Within WC, tetragonal NaFeAs (sodium iron arsenide) [P4/nmm] is found to have a cell volume per atom of 17 Å³ per atom.
Within GGA-PBE, trigonal YScAlN3 (yttrium scandium aluminum nitride) [P3m1] is found to have a theoretical minimum direct band gap of 1.460 eV.
Within GGA-PBE, rhombohedral In3GaSe6 (indium gallium selenide) [R3] is found to have a cell volume per atom of 26 Å³ per atom.
hexagonal WTiC2 (tungsten titanium carbide) [P-6m2] was studied in r²SCAN, where its ρ equals 8.868 g/cm^3, its average distance from each atom to its closest neighbor equals 2.083 Å and its mean interatomic distance between titanium and its 4 nearest neighbouring atoms equals 2.093 Å.
Within LDA, monoclinic PdAsP [Cc] is found to have a ρ of 6.738 g/cm^3, an average distance from each atom to its closest neighbor of 2.308 Å, a unit-cell edge length a of 6.839 Å, a b of 5.989 Å, a lattice parameter c of 5.983 Å and a conventional-cell β of 121.3 deg.
Within HSE06@PBE, the (11-20) surface of trigonal Ga2AlP3 (gallium aluminum phosphide) [P3m1] (d_slab = 5.8 Å) is found to have an ionization potential of 6.0 eV.
Measurements on AlN (P63mc) find an ionisation energy of 9.5 eV (air-exposed epitaxial film, unchanged after sputter and anneal, synchrotron ARUPS). Within LDA, the (11-20) surface of layered hexagonal AlN (d_slab = 6.6 Å) is found to have an ionization potential of 5.1 eV.
Experimentally, SiO2 (phase not stated) has a mean surface energy of 0.287 J/m². Within r²SCAN+rVV10, the (110) surface of orthorhombic tridymite (SiO2) [C222_1] (d_slab = 13.2 Å) (remark: doubtful: it includes the strain energy of another functional's geometry) is found to have a surface energy γ of 2.0 J/m^2.